DFT results

iridium [Fm-3m], O-S pair (O off-centre on a vacant Ir site and S off-centre on a vacant Ir site), 108-site supercell by PBEsol on rescaled r²SCAN geometries (remark: not checked against measurements; may include binding to the vacancies beside the guests; the two sharing one site, which wasn't tried, may be lower; only an order of magnitude, with no vibrational entropy) -> log₁₀ Keq for the pairing reaction X + Y ⇌ XY at 100 °C (dilute limit, concentrations normalized per host atom) 12.4, log₁₀ Keq for the pairing reaction X + Y ⇌ XY at 400 °C (dilute limit, concentrations normalized per host atom) 6.9
ruthenium [P6_3/mmc], Mn-C pair (Mn on Ru's site and interstitial C), 96-site supercell by PBEsol on rescaled r²SCAN geometries (remark: not checked against measurements; the functionals find different magnetic states; only an order of magnitude, with no vibrational entropy) -> log₁₀ Keq for the pairing reaction X + Y ⇌ XY at 100 °C (dilute limit, concentrations normalized per host atom) 6.1, log₁₀ Keq for the pairing reaction X + Y ⇌ XY at 400 °C (dilute limit, concentrations normalized per host atom) 3.7